At the r2SCAN+rVV10 level, Fr<sub>2</sub>NaInSb<sub>2</sub> [Ibam] shows an energy above the convex hull of 0.0 meV/atom, a mass density of 5.78 g/cm³ and a formation energy per atom including spin-orbit coupling of -0.619 eV/atom.
According to DFT (r2SCAN), Zr3CoNi [C2/m] has a colour parameter L* of 81, an a* coordinate in CIELAB color space of 1, a b* coordinate in CIELAB colour space of 3 and a C*<sub>ab</sub> of 3.
At the r2SCAN+rVV10 shifted to the HSE06 gap level, MgF<sub>2</sub>·2H<sub>2</sub>O [C2/m] shows a n(589 nm) at 30° from c of 1.39, a n (E ∥ b, λ = 589 nm) of 1.44 and a refractive index at 589 nm in a direction 42° from the a axis of 1.46.
According to r2SCAN+rVV10, Ta<sub>4</sub>S<sub>9</sub>Cl<sub>8</sub> [I4mm] has an E<sub>form</sub> of -1.18 eV/atom.
At the DFT (r2SCAN) level, Sc<sub>2</sub>AgAu<sub>2</sub> [P4/mbm] shows a number of 3d electrons per scandium atom in filled states of 1.9, a centroid of the occupied Sc 3d PDOS (E<sub>F</sub> = 0) of -2.32 eV, a number of 4d electrons per silver atom in filled states of 9.8, a centroid of the occupied Ag 4d PDOS (E<sub>F</sub> = 0) of -4.60 eV, a number of 5d electrons per gold atom in filled states of 9.6 and a centroid of the occupied Au 5d PDOS (E<sub>F</sub> = 0) of -5.35 eV.
At the r2SCAN+rVV10 level, Tl<sub>2</sub>PbPuBr<sub>8</sub> [P2/m] shows an E<sub>form</sub> of -1.19 eV/atom.
According to DFT (r2SCAN), Sc<sub>2</sub>NiPt [Amm2] has a mean Bader charge on scandium atoms of 1.57 e, a mean Bader charge on nickel atoms of -1.21 e and a mean Bader charge on platinum atoms of -1.94 e.
According to DFT (r2SCAN), KFeTiSe<sub>3</sub> [P2<sub>1</sub>/m] has an average Bader volume per K atom of 21.2 Å³, an average Bader volume per Fe atom of 12.9 Å³, an average Bader volume per Ti atom of 10.4 Å³ and an average Bader volume per Se atom of 32.6 Å³.
According to DFT (r2SCAN), Y<sub>3</sub>Mg<sub>4</sub>Au<sub>4</sub> [Immm] (remark: metallic, and in good metals electrons carry most of the heat) has a ratio of bulk to shear moduli (K/G) of 3.94, a longitudinal speed of sound of 3.54 km/s, a transverse sound velocity of 1.54 km/s, an average sound velocity of 1.74 km/s, a Debye temperature θ<sub>D</sub> of 184 K and a glass limit of κ<sub>lat</sub> of 0.47 W m⁻¹ K⁻¹.
At the r2SCAN+rVV10 level, K2SnBr4 [P21212] shows a number of 3p electrons per potassium atom in filled states of 6.0, a band center ε_3p − E<sub>VBM</sub> of occupied K states of -12.95 eV, a number of 5s electrons per tin atom in filled states of 2.0, a band center ε_5s − E<sub>VBM</sub> of occupied Sn states of -5.02 eV, a number of 5p electrons per tin atom in filled states of 1.4 and a number of 4p electrons per bromine atom in filled states of 5.6.
At the r2SCAN+U level, Mn<sub>9</sub>TiO<sub>20</sub> [C2/m] shows a net spin moment of 0.90 Bohr magnetons per atom.
At the r2SCAN+U+rVV10 level, BeCoI4 [I-4] shows a Co-projected spin moment magnitude from a calculation with spin-orbit coupling of 2.58 μ_B.
According to DFT (r2SCAN), ordered MgTe<sub>0.5</sub>Se<sub>0.5</sub> [R-3m] has a shear modulus of 38.4 GPa, an elastic modulus (E) of 94.0 GPa, a Poisson's ratio (μ) of 0.22, a mass density of 4.53 g/cm³, a B of 56.9 GPa and a universal elastic anisotropy index of 0.01.
According to DFT (r2SCAN), Ba<sub>2</sub>Zn<sub>2</sub>In [Immm] has a reflectance trough wavelength of 450 nm and a R<sub>min</sub> at the reflectivity dip of 45 %.
According to r2SCAN+rVV10, CsTb<sub>5</sub>S<sub>8</sub> [C2/m] (remark: 4f levels left out) has a calculated direct band gap of 2.57 eV.
According to r2SCAN+U, Mn2V3O8 [C2/m] has a C<sub>44</sub> of 74.7 GPa, a C<sub>55</sub> of 55.8 GPa, a C<sub>66</sub> of 28.3 GPa, a C<sub>15</sub> of 14.2 GPa, a C<sub>25</sub> of -7.7 GPa and a C<sub>35</sub> of -50.9 GPa.